Calculated properties

LuNaSO (#43) by r²SCAN (remark: doubtful: the cell's symmetry or starting geometry may have kept it from a lower structure) => energy of mixing from NaLuO2 and NaLuS2 in the I41/amd structure 204.5 meV/atom